## orthorhombic Sc4AlN5 (space group Immm)
LAK results
hole mass (harmonic mean over directions): 0.402 m_e

## trigonal NbWC (11-20) surface (space group P3m1), 4.6 Å thick
MACE-MPA-0 (machine-learned potential) results
surface energy: 2.73 J/m2

## γ′-NbCo3, neutral Co-on-Nb antisite (Co_Nb), 32-atom supercell
PBE results
net spin moment of the cell: 17.8 μB
largest spin moment on one atom: 1.940 μB

## NiAs-type SnCu (space group P63/mmc), neutral Cu vacancy, 32-atom cell, Cu-rich
PBE results
remark: doubtful: it includes the strain energy of another functional's geometry
formation energy: -0.04 eV

## NbWS4 (space group Pmmn), sheet, 2 layers
PBE+D3(BJ) results
mean distance to the nearest neighbour: 2.419 Å
height between the outermost atoms: 9.143 Å
mean spacing of the layers: 5.987 Å

## SnMoSe2S2 (space group Pm)
revPBE results
remark: doubtful: it includes the strain energy of another functional's geometry
formation energy: -0.29 eV/atom

## monoclinic CoCrSi2 (001) surface (space group P2_1), 9.1 Å thick
PBE results
net magnetic moment: 0.44 μB/atom

## Ti2NbN3 (space group P-3m1)
PBEsol results
lowest optical phonon at the zone centre (negative if imaginary): 167.6 cm⁻¹